| crystal | space group | functional | remark | result |
|---|---|---|---|---|
| AlB6P7 | Fmm2 | PET-OMAD-S (machine-learned potential) | doubtful: it includes the strain energy of another functional's geometry | formation energy 0.10 eV per atom |
| ordered Sr0.5Ca0.5 | Pm-3m | DFT (r2SCAN) | - | volume 49.8 Å³ per atom |